crystal	symmetry	theory	bulk modulus B [GPa]
Heusler Ni2ZrIn	Fm-3m	r2SCAN	154
Br1 In1 O1	Pmmn	r²SCAN+rVV10	37
Mg2 N3 Nb1	P21/c	r2SCAN	169
Cd1 Cu2 Ga2 S8 Zn3	P1	r2SCAN	78
Sc6FeTe2	P-62m	r2SCAN	71
Gd2Cu2Sn	P4/mbm	r2SCAN	79
Ge2 Nb1 Ti2	P4/mbm	r2SCAN	156
Ru1 Tm1	Pm-3m	r2SCAN	131
Co1 Ga3 Sc1	Pm-3m	r2SCAN	107
orthorhombic Sc2Mo3O12	-	r2SCAN	33
Ga4 La1 Mg2	Immm	r2SCAN	61
H3 Na1 Ni2 O10 S2	C2/m	r²SCAN+U	69